Simulation summary

[HSE] 4H-SiC (P63mc), Be on Si's site next to Sc on Si's site, 4H polytype, charge -2, spin 1/2, on the hexagonal site of Si and the quasi-cubic site of Si, about Cs symmetry, nucleus: Si with 4 C at 1.83 to 1.90 Å, 1.83 Å from the atom with the most spin, mean of 2 alike: spin density integrated over the atom's Voronoi cell = 0.005 electrons, s contribution to the site's PAW-sphere spin magnetisation = -0.004 electrons, l = 1 component of the spin population in the atom's PAW sphere = -0.009 electrons, d-orbital spin population in the atom's PAW sphere = 0.011 electrons
[r²SCAN+rVV10] borosilicate glass with four B to 15 Si (modelled as Si30B8O72), one He atom, at one cell's bottleneck, in a ring of 8 Si, 3 B and 11 O atoms, centred 1.99 Å from the nearest atom of the undisturbed glass, closest contact He to O 2.34 Å, at the transition state (remark: the glass is a bond-switching model): net Bader charge of the helium atom = -0.02 e, maximum atomic displacement of the glass = 0.35 Å, host strain energy = 0.06 eV
[r²SCAN+rVV10] hydroxyl-covered α-Al2O3(1-102) with terminal OH at 4.1/nm² and bridge-bonded OH at 4.1/nm², band of the O-H stretch of hydrogen-bonded OH bonded to three Al (4 modes per cell) at the reacting site before the step O-H* + HfCl4 → O-HfCl3* + HCl, simulation cell of 1.2 nm² (remark: such values missed their lab check in r2SCAN+rVV10; rough for a hydrogen-bonded group): Morse-corrected vibrational frequency = 2522 cm-1
[r²SCAN+rVV10//rev-vdW-DF2] NH2NH on the methylcyclopentadienyl-modified Ru(0001) slab (initial MeCp surface density 1.9 per nm²), A = 1.59 nm² (remark: the same calculation in rev-vdW-DF2 missed its lab check on clean surfaces): ΔE_form (ref. NH3(g) and H2(g)) = 0.45 eV
[detailed balance with unit sticking on optB88-vdW//rev-vdW-DF2] Zr(N(CH3)2)3Cp adsorbed on Si-terminated ZrSi2(021) (axes c < a < b) (remark: the same calculation in rev-vdW-DF2 missed its lab check on binding energies): lg(k_des/s⁻¹) at T = 200 °C = 5.7, lg(k_des/s⁻¹) at T = 300 °C = 8.3, lg(k_des/s⁻¹) at T = 400 °C = 10.1
[DD-PBE0 on HSE06 geometries] rutile (TiO2), ruthenium substitutional on titanium (Ru_Ti), charge -1, spin 1/2, about D2h symmetry, nucleus: O with 2 Ti at 1.93 to 1.94 Å and 1 Ru at 2.00 Å, 2.0 Å from the atom with the most spin, mean of 2 alike: isotropic hyperfine parameter a for ¹⁷O = 1.87 MHz, electron–nuclear dipolar coupling constant T for ¹⁷O (A∥ = A_iso + 2T) = -6.34 MHz, nuclear quadrupole coupling constant of ¹⁷O = -3.01 MHz, spin density integrated over the atom's Voronoi cell = 0.044 electrons
[r²SCAN] 2H-WSe2 (P63/mmc), N on Se's site next to O on Se's site, 2H polytype, at the measured lattice, charge -1, C3v symmetry, local vibrational mode: the 4th highest of 5, 2-fold degenerate: isotopic shift in harmonic frequency when the defect's ¹⁶O is replaced by ¹⁸O = -23.6 cm-1
[transition-state theory with Eckart tunneling on PBE0-D3(BJ)//ωB97X-D3(BJ)] exchange reaction RhCl(CO)2(g) + GeH4(g) → RhH(CO)2(g) + GeH3Cl(g) (remark: not checked against measurements; overstated, as the saddle lies below the reactants): log₁₀[k∞(100 °C)/(cm³ molec⁻¹ s⁻¹)] = -11.2, log₁₀[k∞(200 °C)/(cm³ molec⁻¹ s⁻¹)] = -10.8, log₁₀[k∞(300 °C)/(cm³ molec⁻¹ s⁻¹)] = -11.0, log₁₀[k∞(400 °C)/(cm³ molec⁻¹ s⁻¹)] = -11.2
[PBE0-D3(BJ)/SMD//B3LYP-D4 with no outer waters] substitution of C3H4N2 for H2O in aqueous [Fe(C3H4N2)(H2O)5]²⁺ to form [Fe(C3H4N2)2(H2O)4]²⁺, ligand, in any protonation state: imidazole (remark: the same calculation in ωB97M-V/SMD missed its lab check; the method's mean absolute error on like measurements is 10.0 log units): log K for binding at 25 °C = 2.8
[rev-vdW-DF2//r²SCAN+rVV10] a-SiO2 with an areal fluorine density of 4.1×10¹⁴ cm⁻², ligand transfer F* + SiCl(CH3)3 → Cl* + SiF(CH3)3, which hands Cl to a top Si atom (originally bonded to 3 O and 1 F), cell area 1.45 nm² (remark: not checked against measurements; one patch of a glass that a learned potential made; the surface is metastable, as it has a lower form): initial-state adsorption energy E_ads (negative values indicate binding) = -0.36 eV, reaction energy ΔE = E(separated products) − E(separated reactants) = 0.16 eV, energy of the adsorbed product state with respect to the separated reactants = 0.14 eV, product desorption energy = 0.03 eV
[r²SCAN on r²SCAN+rVV10 geometries] Mo(110), with half a layer of O in threefold hollows (2×1), C atom (in C9H21O3Ti; bonded to H, O and 2 C; one of 3 alike) of reacted Ti(OiPr)4 (split into C9H21O3Ti (on Mo and O) and C3H7O (on Mo)), coverage 0.55 per nm² (remark: other products may be lower): ground-state Bader charge of C = 0.49 e, C Bader charge (core-hole state, incl. hole charge) = -0.58 e, increase in the adsorbate's Bader electron population with the core hole (an overestimate of the charge transfer) = 0.44, spread of initial-state C 1s binding-energy shifts over like sites (maximum minus minimum) = 0.09 eV
[r²SCAN] indium gallium oxide (amorphous, 3 In per 1 Ga), In atom (bonded to 5 O; to 6 O without the defect; 2.66 Å from the defect) at an O vacancy (charge 0; the missing O was bonded to 3 In and 1 Ga; nearest metals In at 1.7 Å, In at 2.0 Å, Ga at 2.4 Å, In at 2.7 Å and In at 3.6 Å) (remark: not checked against measurements; a learned potential made the glass; with the core hole its sign may differ): In 1s binding energy shift in the initial-state approximation, relative to the In mean in the pristine film = 0.37 eV, change in the atom's initial-state In 1s binding energy on introducing the defect = -0.02 eV
[r²SCAN+rVV10] antiparallel bilayer of MgBr2 on SnSe2 with its upper layer shifted 5/12 of the cell's long diagonal from AbC CbA stacking, strain-matched to a common lattice, stacking letters run upward with anion sites capitalized, AbC AcB falls at 1/3 (remark: not checked against measurements): relative stacking energy (AbC AcB set to zero) = 6.95 meV per unit cell, interlayer distance between facing atomic planes = 3.347 Å, potential step (top vacuum minus bottom vacuum) = 108.3 mV
[r²SCAN+rVV10//rev-vdW-DF2] Ir(CF3C(O)CC(CF3)O) on the Ir(100) surface (remark: the same calculation in rev-vdW-DF2 missed its lab check): E_f [Ir(s)/H2O(g)/CH4(g)/HF(g)/H2(g) references] = 9.47 eV
[r²SCAN] monoclinic ZrO2, nitrogen substitutional on oxygen (N_O), O site surrounded by 3 Zr atoms averaging 2.09 Å away, m_tot(q = +5) = 0 μB, m_tot(q = +4) = 1 μB (remark: it has rearranged away from the named sites; a lower electronic state was found; such barriers missed their lab check, and real ones can be far lower): activation barrier for capture of an electron at charge +5, Marcus model = 1.81 eV
[r²SCAN+rVV10 on rev-vdW-DF2 geometries] bare Re(0001) surface, ordered monolayer of the thiol C10H5F17S (R-SH → RS* + ½ H2, R = 1H,1H,2H,2H-perfluorodecyl), packing density 2.54 molecules/nm², 1 per supercell (remark: not checked against measurements): SAM formation energy per molecule vs the unfunctionalized surface and gas-phase precursor (negative if exothermic) = -2.97 eV, WF of the uncoated surface = 5.18 eV
[ωB97M-V/SMD//B3LYP-D4] breaking of the Si-Sn bond in a cluster model of SiGeSn, SiH2(OH)-SnH3, on reaction with HF2⁻ in the aqueous phase, associative pathway, 3 additional explicit waters, etchant concentration 1 mol/L (remark: this method missed its lab check): Gibbs free energy of association of the separated reactants into the reactant complex at 25 °C = 20.8 kJ mol⁻¹, ΔG of the first intermediate (adduct) vs. separated reactants at 25 °C = 27.2 kJ mol⁻¹, Gibbs free energy of the second intermediate (bond cleaved, new group on the central atom) relative to the separated reactants at 25 °C = -8.9 kJ mol⁻¹, G_rel of TS3 (Si–F formation + H transfer, 25 °C, zero at isolated reactants) = 10.1 kJ mol⁻¹, ΔG(isolated reactants → IM3) at 25 °C (bond broken and new group on the center in IM3) = -8.0 kJ mol⁻¹, free energy of intermediate INT4 relative to the separated reactants, cleaved bond and new group on the reacting centre, 25 °C = -21.5 kJ mol⁻¹
[RPBE + harmonic transition-state theory on rescaled r²SCAN geometries and vibrations] Hf (P63/mmc), C migration by the interstitial mechanism, in the fastest direction, nearly isotropic, under 1 bar each of CH4 and H2, as if the solution stayed dilute and no compound formed (remark: the same calculation in r2SCAN missed its lab check on diffusivities; beyond the dilute limit, so only a formal value): common logarithm of the permeability coefficient in atoms per metre per second at 100 °C = 2.4, common logarithm of the permeability coefficient in atoms per metre per second at 400 °C = 14.0, common logarithm of the permeability coefficient in atoms per metre per second at 800 °C = 19.6
[HSE] galena (PbS), cobalt substitutional on lead (Co_Pb), Δμi = 0 for all elements, relative to the elemental phases (remark: a hybrid suits this metal reservoir poorly; not checked against measurements): E_form (EF at midgap) = 0.13 eV, favoured charge state with the Fermi energy at the middle of the band gap = 0.00 e, defect formation energy at the valence band maximum (q = 0) = 0.13 eV
[B3LYP-D4/C-PCM] GaN model cluster GaCl2(H2O)-NH2 at the second transition state of its gallium–nitrogen bond scission by HF in aqueous medium, 3 further explicit waters, etchant at 1 mol/L, a path on which the metal first binds the new group; at this point: Ga-N breaks and H transfer: internuclear distance of the scissile Ga–N bond to the leaving group = 2.847 Å, abs(ν_imag) = 184 cm-1
[PW6B95-D3(BJ)//ωB97X-D3(BJ)] reactant complex of the gas-phase protolysis Sc(Me-amd)3 + CH3OH → Sc(Me-amd)2(CH3O) + HMe-amd, singlet; HMe-amd: N,N'-dimethylacetamidine, Me-amd: N,N'-dimethylacetamidinate (remark: not checked against measurements): enthalpy relative to the separated reactants at 298 K = -50.0 kJ mol⁻¹
[RPBE//r²SCAN+rVV10] clean AlAs(110) surface, neutral Ga atom on Al's site, surface supercell of 1.36 nm² (remark: r2SCAN+rVV10 missed its lab check): E_seg (layer 6 → top layer), negative if favorable = -0.25 eV, segregation energy from the sixth atomic layer to the second atomic layer, negative if favourable = 0.02 eV, 6th-to-3rd-layer segregation energy, negative when segregation is favoured = -0.01 eV, segregation energy to the 4th atomic layer from the 6th (negative = energetically favored) = 0.00 eV
[rev-vdW-DF2] process that consumes Mo(C6H6)2(g), 2 SiCl4(g) and 4 H2(g) to deposit MoSi2(s) and evolve 2 C6H6(g) and 8 HCl(g) (remark: this method missed its lab check, putting depositions too far uphill): Gibbs free energy of reaction at 300 °C and 1 bar partial pressure of each gas = 0.24 eV, Gibbs free energy of reaction at 400 °C and 1 bar partial pressure of each gas = -0.24 eV
[transition-state theory on rev-vdW-DF2//r²SCAN+rVV10] hydroxylated monoclinic HfO2(001), with 7.6 bridging OH per nm², reaction O-H* + O-Mg(C5H5)* → (O)2Mg* + CpH (later ligand exchange; following O-H* + MgCp2 → O-Mg(C5H5)* + CpH; the grafted Mg is bonded to two O and one OH of the surface), 1.06 nm² cell (remark: r2SCAN+rVV10 missed its lab check on barriers; the products lie above the transition state): log10 of the barrier-crossing rate constant (k in s⁻¹) at 100 °C = -2.4, log10 of the barrier-crossing rate constant (k in s⁻¹) at 200 °C = 0.8, log10 of the barrier-crossing rate constant (k in s⁻¹) at 300 °C = 2.8, log10 of the barrier-crossing rate constant (k in s⁻¹) at 400 °C = 4.3
[rev-vdW-DF2] CH3 adsorbed on Si-terminated MnP-type RhSi(011) (axes b < a < c) precovered with 13.9 F per nm², A = 1.58 nm² (remark: the surface itself rearranges; the layer rearranges into a lower form than its reference; the layer has a lower arrangement that the search missed; the search may have missed a lower arrangement of the layer; may include a further rebuilding of the surface; the layer is metastable): smallest bond length between C of the adsorbate and Si of the surface = 1.86 Å, carbon–hydrogen bond length in the adsorbate = 1.10 Å
[HSE] ZnMgSe2 (P-4m2, tetragonal), titanium in an interstitial position (Ti_i), atomically ordered alloy (remark: a lower state may be missing; a charge may not be stable; a further charge may be stable; this method missed its lab check): most positive thermodynamically stable charge state = 4 e
[r²SCAN molecular dynamics] initially bare Si(100), with buckled dimers (p(2×2)), after adding 13.5 F per nm², one impact of a neutral 50 eV Ar atom, incident along the normal, aimed at a point 0.1 Å from the highest Si atom, on a line that passes 1.30 Å from F 0.8 Å above the top and 1.50 Å from F 0.6 Å above the top, slab at 0 K (remark: not checked against measurements; the slab is thin for this impact; one trajectory, not a mean): final translational energy E_f of scattered Ar = 2.04 eV, reflected Ar energy as a percentage of its incident energy = 4.1 %, final polar angle of the scattered Ar atom relative to the surface normal = 22 deg, scattering angle of reflected Ar relative to the incident direction = 158 deg
[HSE] Dy2O3 (Ia-3), interstitial K (remark: a lower state may be missing; the carriers may be the host's own; this method missed its lab check on levels): E_ZPL (hole capture, initial charge 0) = 4.71 eV, lattice reorganization energy λ (h⁺ capture, initial q = 0) = 1.11 eV, average phonon energy for hole capture in charge state 0 = 47 meV, Huang–Rhys factor (lower bound) for hole capture in the 0 charge state = 23.6, classical NMP hole-capture barrier (initial charge state 0) = 2.91 eV, free-to-bound emission peak (radiative hole capture, initial q = 0) = 3.60 eV
[HSE] ZB InP, defect pair of a phosphorus-on-indium antisite and a silicon substitutional on indium (P_In–Si_In), ground-state structure at each charge state q: ΔEf (q = +2, EF = E_VBM) at a hydrostatic volume change ΔV/V0 = -1.5% = -162 meV, ΔEf (q = +2, EF = E_VBM) at a hydrostatic volume change ΔV/V0 = +1.5% = 152 meV, formation energy relative to the unstrained crystal at -2% biaxial strain in the (001) plane, most stable orientation, defect charge +2, Fermi energy at the valence band edge = -96 meV, formation energy relative to the unstrained crystal at +2% biaxial strain in the (001) plane, most stable orientation, defect charge +2, Fermi energy at the valence band edge = 376 meV, E_form(ε = -1%) − E_form(ε = 0), uniaxial σ ∥ [110], q = +2, EF = EV, lowest-energy orientation = 20 meV, E_form(ε = +1%) − E_form(ε = 0), uniaxial σ ∥ [110], q = +2, EF = EV, lowest-energy orientation = 51 meV
[CCSD(T)//ωB97X-D3(BJ)] dissociative attachment of a free electron to LaCl3(CO) (gas phase, products LaCl2(CO)⁻ and Cl) (remark: not checked against measurements): reaction threshold energy from thermochemistry at 0 K = 3.73 eV
[ωB97M(2) with measured sublimation enthalpies and rev-vdW-DF2's formation energy of the solid] the reaction Ti(CH3)2Cp2(g) + 4 SiH2I2(g) → TiSi(s) + SiI4(g) + 6 C2H4(g) + 2 SiI2(g) (remark: the same calculation in ωB97M-V missed its lab check): enthalpy of reaction at 298 K = 3.94 eV
[PBEsol on HSE06 geometries] monoclinic Ga2O3, defect pair of a nitrogen substitutional on oxygen and a gallium self-interstitial (N_O–Ga_i), charge +1, spin 1/2, on the O site with 3 Ga at a mean 1.87 Å, about Cs symmetry, nucleus: Ga with 3 O at 1.85 to 1.95 Å, 1 N at 1.96 Å and 1 Ga at 2.52 Å, part of the defect and with the most spin (remark: this charge is never the stable one): e²qQ/h for ⁶⁹Ga = -22.3 MHz, spin density integrated over the atom's Voronoi cell = 0.188 electrons